HSE gives KCoTiO$_4$ (P2$_1$/m, no. 11) a theoretical E$_g$ (direct) of 3.82 eV.